Q: What does rev-vdW-DF2 give for Cd₂Cu₃MgO₆ (space group P4mm) (at 3 GPa)?
A: The volume is 12.1 Å³/atom.

Task: estimate the PBE result for Cu₄AgAs₃S₄ (space group Pm) (at 8 GPa).
Answer: volume 17.5 Å³/atom

Task: estimate the HSE03 result for BiSnBaNaO₆ (space group F-43m).
Answer: calculated band-gap energy 0.00 eV

Task: estimate the r2SCAN+rVV10 result for ordered Ta₀.₅Nb₁.₅AsN (space group Cm).
Answer: density of electronic states g(E) within roughly 0.2 eV on either side of the Fermi level 0.158 states/eV per atom

Q: What does PBEsol give for GeSiO4 (space group Cmmm) (+1% uniaxial strain along [100])?
A: The maximum first-shell Si–neighbour separation r_max is 1.820 Å and the average transverse strain is -0.121 %.

Q: What does r2SCAN give for InSe (space group I4/mcm) (-2% uniaxial strain along [001])?
A: The volume is 28.1 Å³/atom.

Q: What does MS2 give for Cd2OTe (space group P3m1) (at 2 GPa)?
A: The calculated band-gap energy is 0.00 eV.

Task: estimate the PBEsol result for AgMo (space group Cmmm).
Answer: density of electronic states g(E) within roughly 0.2 eV on either side of the Fermi level 0.725 states/eV per atom

Task: estimate the EAM (force field) result for CoPdCu (space group P-3m1).
Answer: polycrystalline shear modulus in the Voigt-Reuss-Hill approximation 47.37 GPa, Young's modulus E in the Hill approximation 128.9 GPa, elastic modulus C11 238.2 GPa, elastic modulus C12 121.9 GPa, elastic modulus C13 103.5 GPa and elastic modulus C33 252.8 GPa

Task: estimate the HSE03 result for Sc5AlN6 (space group P31m) (on the lattice of Ga5AlN6).
Answer: calculated band-gap energy 3.93 eV

Q: What does PBE+D3(BJ) give for SnVSe₄ (space group P-3m1)?
A: The magnetic moment is 0.18 μB/atom.

Task: estimate the PBE+rVV10L result for VPtS4 (space group P2/m).
Answer: calculated band-gap energy 0.00 eV

Q: What does LDA give for HfSi3C4 (space group P3m1)?
A: The reciprocal of the direction-averaged inverse hole effective mass is 0.351 m_e.

Task: estimate the LDA result for wurtzite lithium bromide (space group P6₃mc) (-4.5% uniaxial strain along [1-100]).
Answer: calculated Eg^dir 4.612 eV
Experiment gives unstrained LiBr (rock salt, Fm-3m) a band gap of 7.6 eV (mostly low-temperature values).

Task: estimate the PBEsol result for alpha-tungsten trioxide (space group P4/nmm) (-3% biaxial strain in the (001) plane, other dimensions held).
Answer: calculated Eg^dir 0.554 eV
Experiment gives unstrained WO3 (P21/c) a smallest direct gap of 3.5 eV (direct optical gap, photoelectrochemical).

Task: estimate the HSE06@PBE result for AuK₅PSb (space group P6₃mc) (on the lattice of K5AuPAs).
Answer: calculated band-gap energy 1.63 eV